First-principles data

Calculations on Ta3NbW4 (Pmmm) with rev-vdW-DF2 yield a density of states within about 0.4 eV of the Fermi energy of 0.753 states/eV per atom. With r²SCAN+SOC, we obtain for Va_{Au}⁰ in hexagonal SrAuSi (P63/mmc, No. 194) (24-atom cell) a density of states within about 0.4 eV of the Fermi energy of 0.603 states/eV per atom. Calculations on triclinic Ba8AuN2 (P-1, No. 2) with PBEsol yield a density of states within about 0.4 eV of the Fermi energy of 0.928 states/eV per atom. With optB88-vdW, we obtain for Ge_{Rh}⁰ in tetragonal BaCaRh2Ge2 (P4mm, No. 99) (24-atom cell) a density of states within about 0.4 eV of the Fermi energy of 0.612 states/eV per atom. With BEEF-vdW, we obtain for trigonal Zr4TiNbN6 (P3m1, No. 156) a density of states within about 0.4 eV of the Fermi energy of 0.393 states/eV per atom. With PBEsol, we obtain for Sb_{Sc}⁰ in tetragonal ScHfSb (P4/nmm, No. 129) (24-atom cell) a density of states within about 0.4 eV of the Fermi energy of 0.802 states/eV per atom. With r²SCAN+SOC, we obtain for neutral vanadium on the tantalum site in orthorhombic TaVAl (Imma, No. 74) (36-atom cell) a density of states within about 0.4 eV of the Fermi energy of 0.780 states/eV per atom. Calculations on Co2NiCu3Al6 (P1) with PBEsol yield a density of states within about 0.4 eV of the Fermi energy of 0.369 states/eV per atom, a maximum site-projected spin moment of 0.000 μB and a spin polarization P close to the Fermi level of -0.61 %. With r²SCAN, we obtain for tetragonal NiPtSi4 (P4/mmm, No. 123) a density of states within about 0.4 eV of the Fermi energy of 0.257 states/eV per atom and an energy relative to the composition-weighted average of NiSi2 and PtSi2 in their Fm-3m forms of 29.45 meV per atom. With HSE06, we obtain for Y5Ru4Ga (P4/mmm) a density of states within about 0.4 eV of the Fermi energy of 0.469 states/eV per atom. With rev-vdW-DF2, we obtain for Ti_{Nb} in trigonal Hf2NbC3 (P-3m1, No. 164) (1 in 4) a density of states within about 0.4 eV of the Fermi energy of 0.236 states/eV per atom. With HSE06, we obtain for Sc_{Al} in MoSi2-type Cr2Al (1 in 9) a density of states within about 0.4 eV of the Fermi energy of 0.474 states/eV per atom. With optB86b-vdW, we obtain for Lu_{Nb} in cubic Nb3Ir (Pm-3n, No. 223) (1 in 24) a density of states within about 0.4 eV of the Fermi energy of 0.753 states/eV per atom. With MS-PBEl, we obtain for tetragonal WPd9Zn2 (P4/mmm, No. 123) a density of states within about 0.4 eV of the Fermi energy of 0.668 states/eV per atom. With PBEsol, we obtain for hexagonal PtPd5 (P-6m2, No. 187) a density of states within about 0.4 eV of the Fermi energy of 1.830 states/eV per atom. With r²SCAN+SOC, we obtain for Va_{Pt}⁰ (5-fold site) in tetragonal Ca2RuPt3Si4 (P-4m2, No. 115) (30-atom cell) a density of states within about 0.4 eV of the Fermi energy of 0.344 states/eV per atom. With LDA, we obtain for rhombohedral HfTaC2 (R-3m, No. 166) a density of states within about 0.4 eV of the Fermi energy of 0.275 states/eV per atom. Calculations on Zn_{Ni}⁰ (site 1 of 2) in hexagonal Ni6ZnSn (P-6m2, No. 187) (24-atom cell) with PBEsol yield a density of states within about 0.4 eV of the Fermi energy of 1.105 states/eV per atom and a maximum site-projected spin moment of 0.000 μB. Calculations on Ag_{Ti} in ZrGa2-type TiAl2 (5.56% Ag) with LDA yield a density of states within about 0.4 eV of the Fermi energy of 0.487 states/eV per atom. With WC, we obtain for monoclinic Ca6AuZn5 (C2/m, No. 12) a density of states within about 0.4 eV of the Fermi energy of 0.663 states/eV per atom. With PBEsol, we obtain for S_{P} in orthorhombic In4NP2As (Pmm2, No. 25) (1 in 8) a density of states within about 0.4 eV of the Fermi energy of 0.112 states/eV per atom. Calculations on S_{N} (site 4 of 4) in monoclinic In5N4P (Cm, No. 8) (1 in 12) with PBEsol yield a density of states within about 0.4 eV of the Fermi energy of 0.112 states/eV per atom. Calculations on Va_{In}⁰ (3-fold site) in triclinic La3Rh2In3 (P-1, No. 2) (32-atom cell) with HSE06 yield a density of states within about 0.4 eV of the Fermi energy of 0.420 states/eV per atom. Calculations on Sc4PAsBi2 (P2/m) with HSEsol yield a density of states within about 0.4 eV of the Fermi energy of 0.201 states/eV per atom. With PBEsol, we obtain for orthorhombic LaPtPd4 (Cmmm, No. 65) a density of states within about 0.4 eV of the Fermi energy of 0.718 states/eV per atom, an isotropic shear modulus μ (Hill approximation) of 61.85 GPa, a VRH Young's modulus of 164.4 GPa, a ν_H of 0.329, a polycrystalline P-wave velocity of 4.556 km/s and a transverse elastic wave velocity in the polycrystal of 2.300 km/s. Calculations on hexagonal UNi2 (P63/mmc, No. 194) with PBEsol (remark: doubtful) yield a density of states within about 0.4 eV of the Fermi energy of 1.782 states/eV per atom. Calculations on vanadium substituting for hafnium in cubic HfFe4Pt (F-43m, No. 216) (1 in 4) with PBEsol (remark: doubtful) yield a density of states within about 0.4 eV of the Fermi energy of 0.992 states/eV per atom, a spin polarization P close to the Fermi level of -16.40 %, a total spin moment m_s of the cell of 28.91 μB and a maximum site-projected spin moment of 1.988 μB. With r²SCAN+D3(BJ), we obtain for Si_{P} in orthorhombic CaAg4P2 (Cmmm, No. 65) (25% Si) a density of states within about 0.4 eV of the Fermi energy of 0.225 states/eV per atom. Calculations on Pd_{Nb} in trigonal NbS (P-3m1, No. 164) (1 in 18) with PBEsol yield a density of states within about 0.4 eV of the Fermi energy of 0.558 states/eV per atom. With PBEsol, we obtain for hexagonal Sc3Hf3MnSe2 (P-62m, No. 189) a density of states within about 0.4 eV of the Fermi energy of 0.960 states/eV per atom. Calculations on rhombohedral SrCa2Mg9 (R-3m, No. 166) with r²SCAN+D3(BJ)-ATM yield a density of states within about 0.4 eV of the Fermi energy of 0.562 states/eV per atom. With HSE06, we obtain for cubic Ti6AlSnC2 (Fm-3m, No. 225) a density of states within about 0.4 eV of the Fermi energy of 0.541 states/eV per atom, an isotropic shear modulus μ (Hill approximation) of 88.35 GPa, a VRH Young's modulus of 226.0 GPa, a highest Γ-point phonon frequency of the simulation cell of 674.4 cm⁻¹, an energy relative to the composition-weighted average of Ti3AlC and Ti3SnC in their Pm-3m forms of -6.836 meV per atom and a ν_H of 0.279.